Calculated properties

crystal & symmetry & case & functional & remark & result & experiment \\
\hline
Pt2Al & I4/mmm & - & HSE06 & - & electronic density of states near the Fermi level (within about 0.2 eV) 0.258 states/eV per atom; Fermi velocity averaged over the Fermi surface 12.10 10⁵ m/s & - \\
cubic SrNbO₃ & - & - & optB88-vdW & - & electronic density of states near the Fermi level (within about 0.2 eV) 0.246 states/eV per atom & - \\
Al (aluminum) & Ia3̄ & - & GGA-PBEsol & - & electronic density of states near the Fermi level (within about 0.2 eV) 0.650 states/eV per atom & - \\
UNi4Zn & F-43m & +2.4% biaxial strain in the (001) plane, other dimensions held & LDA+SOC & - & electronic density of states near the Fermi level (within about 0.2 eV) 1.327 states/eV per atom; ΔE vs. the undeformed cell 19.46 meV atom⁻¹; avg. in-plane stress (+ = tension) 9.499 GPa & - \\
TiMoReS₆ & P3m1 & at 2 GPa & r²SCAN & - & electronic density of states near the Fermi level (within about 0.2 eV) 0.325 states/eV per atom; spin polarisation near the Fermi level 52.70 %; maximum local spin moment 0.473 μB & - \\
Pb₃Ni₂Se₅ & Cmmm & - & r²SCAN+rVV10 & - & electronic density of states near the Fermi level (within about 0.2 eV) 0.619 states/eV per atom & - \\
MgAu₂Ga & Fm3̄m & - & MS1 & - & electronic density of states near the Fermi level (within about 0.2 eV) 0.269 states/eV per atom; Fermi velocity averaged over the Fermi surface 11.76 10⁵ m/s & - \\
CrMoAs₂ & Pmc2₁ & at 8 GPa & r²SCAN-L & - & electronic density of states near the Fermi level (within about 0.2 eV) 0.751 states/eV per atom & - \\
A15 V₃Ge & Pm3̄n & - & LDA+SOC & - & electronic density of states near the Fermi level (within about 0.2 eV) 1.607 states/eV per atom & - \\
Rh₂CoPb & I4/mmm & - & vdW-DF2 & - & electronic density of states near the Fermi level (within about 0.2 eV) 0.932 states/eV per atom; Fermi velocity averaged over the Fermi surface 2.974 10⁵ m/s; spin polarisation near the Fermi level -38.32 %; maximum local spin moment 1.776 μB & - \\
Al₃PAs₂ & P3̄m1 & - & OFR2 & - & electronic density of states near the Fermi level (within about 0.2 eV) 0.354 states/eV per atom & - \\
Ca₂TaO₃ & Immm & at 16 GPa & HSE06 & - & electronic density of states near the Fermi level (within about 0.2 eV) 0.231 states/eV per atom & - \\
TaV₂N₃ & R32 & - & optB88-vdW & - & electronic density of states near the Fermi level (within about 0.2 eV) 0.119 states/eV per atom & - \\
WPt₇ & I4/mmm & - & vdW-DF-C09 & - & electronic density of states near the Fermi level (within about 0.2 eV) 1.028 states/eV per atom & - \\
Sc4Pt3Zn & P4/mmm & - & SG4 & - & electronic density of states near the Fermi level (within about 0.2 eV) 0.558 states/eV per atom & - \\
ScCr₂Ge₂ & I4/mmm & -1.5% biaxial strain in the (001) plane & SOGGA & - & electronic density of states near the Fermi level (within about 0.2 eV) 0.544 states/eV per atom; maximum local spin moment 1.810 μB; ΔE vs. the undeformed cell 4.524 meV atom⁻¹; avg. in-plane stress (+ = tension) -2.767 GPa & - \\
La₂NiO₄ & I4/mmm & - & GGA-PBEsol & - & electronic density of states near the Fermi level (within about 0.2 eV) 0.267 states/eV per atom; spin polarisation near the Fermi level -59.33 %; maximum local spin moment 0.386 μB & La2NiO4 (phase not stated): ordered moment = 1.68 μB (for Ni, neutron diffraction) \\
Ti₂GaC MAX phase & - & -3% biaxial strain in the (11-20) plane & GGA-PBEsol & - & electronic density of states near the Fermi level (within about 0.2 eV) 0.340 states/eV per atom; ΔE vs. the undeformed cell 29.49 meV atom⁻¹; avg. in-plane stress (+ = tension) -11.35 GPa & - \\
TaSe₂ (tantalum diselenide) & R3̄m & +2.4% uniaxial strain along [1-100], other dimensions held & LDA & - & electronic density of states near the Fermi level (within about 0.2 eV) 0.600 states/eV per atom; Fermi velocity averaged over the Fermi surface 4.541 10⁵ m/s & - \\
Ba₆ZnAu & I4/mmm & - & HSE06 & - & electronic density of states near the Fermi level (within about 0.2 eV) 1.062 states/eV per atom & - \\
MnPt₂Sn & Fm3̄m & - & LDA & - & electronic density of states near the Fermi level (within about 0.2 eV) 0.557 states/eV per atom; Fermi velocity averaged over the Fermi surface 5.942 10⁵ m/s; spin polarisation near the Fermi level -28.86 %; maximum local spin moment 3.519 μB & - \\
Sc₅RhAu₄ & P4/mmm & on the lattice of Sc5RhPd4 & GGA-PBEsol & - & electronic density of states near the Fermi level (within about 0.2 eV) 0.726 states/eV per atom & - \\
Zr₂VS₄Te₂ & Cm & +4.5% shear strain between [010] and [001] & BEEF-vdW & - & electronic density of states near the Fermi level (within about 0.2 eV) 0.471 states/eV per atom; spin polarisation near the Fermi level 78.64 %; maximum local spin moment 1.302 μB & - \\
Ta₂CrCu & P4/mmm & - & HISS & - & electronic density of states near the Fermi level (within about 0.2 eV) 0.646 states/eV per atom; Fermi velocity averaged over the Fermi surface 3.788 10⁵ m/s; modulus of rigidity (Hill average) 55.89 GPa; Young's modulus (Voigt–Reuss–Hill average) 154.3 GPa; stiffness matrix element C11 351.0 GPa; stiffness matrix element C12 161.4 GPa & - \\
Ti₂PtSe₆ & C2/m & at 1.5 GPa & LDA & - & electronic density of states near the Fermi level (within about 0.2 eV) 0.267 states/eV per atom & - \\
Y₂ZrIr₃ & P4/mmm & -2% biaxial strain in the (001) plane & v2-sregTM & doubtful & electronic density of states near the Fermi level (within about 0.2 eV) 0.386 states/eV per atom & - \\
NiAu₂In₂ & P3̄m1 & - & r²SCAN & - & electronic density of states near the Fermi level (within about 0.2 eV) 0.504 states/eV per atom & - \\
famatinite-type Cu₃SbSe₄ & - & +2% uniaxial strain along [001] & GGA-PBEsol & - & electronic density of states near the Fermi level (within about 0.2 eV) 0.336 states/eV per atom; ΔE vs. the undeformed cell 0.946 meV atom⁻¹; stress along the uniaxial loading direction (positive for tension) 0.788 GPa & - \\
Ir₄CuPd₃ & Fmm2 & on the lattice of Ir4CuNi3 & GGA-PBEsol & - & electronic density of states near the Fermi level (within about 0.2 eV) 0.969 states/eV per atom & - \\
Si₂C₃ & R3m & at 4 GPa & rev-vdW-DF2 & - & electronic density of states near the Fermi level (within about 0.2 eV) 0.141 states/eV per atom & - \\
Hf₅ZrZn₂O₂ & Amm2 & at 4 GPa & r²SCAN+SOC & - & electronic density of states near the Fermi level (within about 0.2 eV) 0.553 states/eV per atom & - \\
Mn₅Pb₂Al & I4/mmm & - & LDA & - & electronic density of states near the Fermi level (within about 0.2 eV) 1.194 states/eV per atom; spin polarisation near the Fermi level -26.30 %; maximum local spin moment 2.516 μB & - \\